Calculated properties

At the r²SCAN level, ScPb in #123 shows a D_calc of 8.59 g/cm^3, an energy relative to competing phases of 97 meV atom⁻¹, a cohesive energy (E_coh) of 3.85 eV per atom and a density of states at the Fermi level of 0.48 per eV per atom.

According to r2SCAN+D4, Nb2SbS10 in P21212 has a D_calc of 2.88 g/cm^3 and an energy relative to competing phases of 80 meV atom⁻¹.

According to r2SCAN+U, SrCuV2O7 in #62 has a D_calc of 4.14 g/cm^3 and an energy relative to competing phases of 8 meV atom⁻¹.

At the r2SCAN+rVV10 level, PrGaTe2 in #63 shows a D_calc of 6.03 g/cm^3, an energy relative to competing phases of 39 meV atom⁻¹ and a density of states at the Fermi level of 0.10 per eV per atom.

According to r²SCAN, Zn2WO4 in #44 has a D_calc of 8.12 g/cm^3, an energy relative to competing phases of 74 meV atom⁻¹ and a cohesive energy (E_coh) of 4.96 eV per atom.

According to r2SCAN+rVV10, K2SiAs2 in #72 has a D_calc of 2.94 g/cm^3, an energy relative to competing phases of -87 meV atom⁻¹ and a cohesive energy (E_coh) of 3.14 eV per atom.

At the r²SCAN level, Pd9ZnSb2 in P4/mmm shows a D_calc of 11.20 g/cm^3, an energy relative to competing phases of 25 meV atom⁻¹, a cohesive energy (E_coh) of 4.01 eV per atom and a density of states at the Fermi level of 0.273 per eV per atom.

At the r²SCAN level, Ba6Rh2Ag in #12 shows a D_calc of 4.61 g/cm^3, an energy relative to competing phases of 12 meV atom⁻¹, a cohesive energy (E_coh) of 3.11 eV per atom and a density of states at the Fermi level of 0.52 per eV per atom.

At the r²SCAN level, tetragonal NbRu shows a D_calc of 10.21 g/cm^3, an energy relative to competing phases of 80 meV atom⁻¹, a cohesive energy (E_coh) of 6.59 eV per atom and a density of states at the Fermi level of 1.12 per eV per atom.

At the r2SCAN+U level, FeIn(BO3)2 in R-3 shows a D_calc of 4.91 g/cm^3 and an energy relative to competing phases of 3 meV atom⁻¹.

According to r²SCAN, Ti5Ni3 in P4/mmm has a D_calc of 6.05 g/cm^3, an energy relative to competing phases of 24 meV atom⁻¹, a cohesive energy (E_coh) of 4.96 eV per atom and a density of states at the Fermi level of 0.80 per eV per atom.

Experimentally, BaZnBi2 (I4/mmm) has a density of 7.98 g/cm³ (SrZnBi2 type, single crystal, X-ray density, X-ray diffraction). According to r2SCAN+rVV10, BaZnBi2 in #139 has a D_calc of 8.15 g/cm^3, an energy relative to competing phases of 1 meV atom⁻¹, a cohesive energy (E_coh) of 2.87 eV per atom and a density of states at the Fermi level of 0.14 per eV per atom.

According to r2SCAN+rVV10, Mg2GaSbN4 in Pmn21 has a D_calc of 4.82 g/cm^3, an energy relative to competing phases of 22 meV atom⁻¹ and a cohesive energy (E_coh) of 4.19 eV per atom.

According to r²SCAN, ordered In0.75Ga0.25P in #121 has a D_calc of 4.60 g/cm^3, an energy relative to competing phases of 11 meV atom⁻¹ and a cohesive energy (E_coh) of 3.35 eV per atom.

According to r²SCAN, KTbGeS4 in #4 has a D_calc of 3.69 g/cm^3 and an energy relative to competing phases of -25 meV atom⁻¹.

According to r²SCAN, Pr3Mg4Tl4 in Immm has a D_calc of 7.60 g/cm^3, an energy relative to competing phases of -22 meV atom⁻¹ and a density of states at the Fermi level of 0.29 per eV per atom.

Experimentally, BaO (Fm-3m) has a density of 5.992 g/cm³ (cubic, single crystal, 298 K) and a cohesive energy of 241 kcal/mol (298 K). According to r2SCAN+rVV10, rock-salt BaO in #225 has a D_calc of 6.06 g/cm^3, an energy relative to competing phases of -513 meV atom⁻¹ and a cohesive energy (E_coh) of 5.37 eV per atom.

At the r2SCAN+rVV10 level, NdMo6Se8 in #148 shows a D_calc of 7.25 g/cm^3, an energy relative to competing phases of -1 meV atom⁻¹ and a density of states at the Fermi level of 0.51 per eV per atom.

According to r²SCAN, ZnZr6N4 in #63 has a D_calc of 7.07 g/cm^3, an energy relative to competing phases of 18 meV atom⁻¹, a cohesive energy (E_coh) of 6.49 eV per atom and a density of states at the Fermi level of 0.34 per eV per atom.

Experiment gives Er3CuGeS7 (P63) a density of 6.0248 g/cm³ (hexagonal, calculated from X-ray cell). According to r2SCAN+rVV10, Er3CuGeS7 in P63 has a D_calc of 6.07 g/cm^3 and an energy relative to competing phases of -21 meV atom⁻¹.

At the r²SCAN level, FeCo5Ga2 in R-3m shows a D_calc of 8.84 g/cm^3, an energy relative to competing phases of -3 meV atom⁻¹, a cohesive energy (E_coh) of 4.42 eV per atom and a density of states at the Fermi level of 0.36 per eV per atom.

At the r²SCAN level, Ag4Mo5O17 in #2 shows a D_calc of 5.45 g/cm^3, an energy relative to competing phases of -2 meV atom⁻¹ and a cohesive energy (E_coh) of 5.06 eV per atom.

At the r2SCAN+rVV10 level, BaB2S4 in #9 shows a D_calc of 3.25 g/cm^3, an energy relative to competing phases of -21 meV atom⁻¹ and a cohesive energy (E_coh) of 5.04 eV per atom.

According to r²SCAN, CaGe3 in #139 has a D_calc of 5.15 g/cm^3, an energy relative to competing phases of 164 meV atom⁻¹, a cohesive energy (E_coh) of 3.69 eV per atom and a density of states at the Fermi level of 0.37 per eV per atom.